DFT results

| crystal | space group | case | functional | result |
|---|---|---|---|---|
| Ga3S4 | Pnnm | - | r²SCAN+rVV10 | mass density 3.39 g cm⁻³; ΔE vs. competing phases 19 meV atom⁻¹; E_coh per atom 3.84 eV/atom |
| tungsten sulfide (WS4) | C2, monoclinic | - | r²SCAN+rVV10 | mass density 4.32 g cm⁻³; ΔE vs. competing phases 23 meV atom⁻¹; E_coh per atom 4.67 eV/atom |
| Fe4H2K2Mn7O22 | P1, triclinic | - | r²SCAN+U | mass density 4.57 g cm⁻³ |
| BiGeRuO7 | P21 | - | r²SCAN+rVV10 | mass density 5.96 g cm⁻³; ΔE vs. competing phases 132 meV atom⁻¹; E_coh per atom 4.52 eV/atom |
| L10 MnGa | P4/mmm | - | DFT (r2SCAN) | mass density 7.31 g cm⁻³; ΔE vs. competing phases -52 meV atom⁻¹; E_coh per atom 3.27 eV/atom; N(E_F) 0.33 per eV per atom |
| FeO4RbSi | P21/c, monoclinic | - | r²SCAN+U | mass density 3.43 g cm⁻³; ΔE vs. competing phases -20 meV atom⁻¹ |
| HfTi2O6 | C2/m | - | DFT (r2SCAN) | mass density 5.96 g cm⁻³; ΔE vs. competing phases 64 meV atom⁻¹; E_coh per atom 7.07 eV/atom |
| Ba4Ta2O9 | Pnma | no spin | DFT (r2SCAN) | mass density 7.14 g cm⁻³; E_coh per atom 6.50 eV/atom |
| intermetallic MnPt2 | P4/mmm, tetragonal | - | DFT (r2SCAN) | mass density 16.60 g cm⁻³; ΔE vs. competing phases 68 meV atom⁻¹; E_coh per atom 5.39 eV/atom; N(E_F) 0.31 per eV per atom |
| GeS4V2 | Pm, monoclinic | - | r²SCAN+rVV10 | mass density 3.91 g cm⁻³; E_coh per atom 4.64 eV/atom; N(E_F) 0.008 per eV per atom |
| CSSc2 | R-3m, rhombohedral | - | DFT (r2SCAN) | mass density 3.65 g cm⁻³; ΔE vs. competing phases -62 meV atom⁻¹; E_coh per atom 6.20 eV/atom; N(E_F) 0.03 per eV per atom |
| iron silicide (FeSi3) | Cmmm, orthorhombic | - | DFT (r2SCAN) | mass density 4.34 g cm⁻³; ΔE vs. competing phases 94 meV atom⁻¹; E_coh per atom 4.79 eV/atom; N(E_F) 0.28 per eV per atom |
| titanium technetium oxide (Ti2TcO6) | P2/m, monoclinic | - | DFT (r2SCAN) | mass density 5.03 g cm⁻³; E_coh per atom 6.39 eV/atom |
| gadolinium tantalum boride (GdTaB4) | P6/mmm, hexagonal | - | DFT (r2SCAN) | mass density 10.09 g cm⁻³; ΔE vs. competing phases -30 meV atom⁻¹; E_coh per atom 6.87 eV/atom; N(E_F) 0.13 per eV per atom |
| lanthanum iron tin germanide (La2Fe4SnGe3) | Amm2, orthorhombic | - | DFT-PBEsol | mass density 7.84 g cm⁻³; ΔE vs. competing phases 77 meV atom⁻¹; N(E_F) 0.80 per eV per atom |
| strontium tin selenide (SrSn2Se5) | C2/c, monoclinic | - | DFT (r2SCAN) | mass density 5.16 g cm⁻³; ΔE vs. competing phases 54 meV atom⁻¹; E_coh per atom 3.48 eV/atom |